Computed values

Ag2ZrTeO6 in R-3
functional: r2SCAN+rVV10
volume per atom: 12.2 A^3/atom

AgCdInS3 in Cc, monoclinic, (111) surface
functional: r2SCAN+rVV10
surface formation energy: 0.60 J m-2

Nb2S in P4/nmm, tetragonal
functional: r²SCAN
G: 50 GPa
Young modulus: 124 GPa

LiPbCl3 in R3c, rhombohedral, (11-20) surface
functional: r2SCAN+rVV10
remark: perhaps lowered by a distortion
surface formation energy: 0.32 J m-2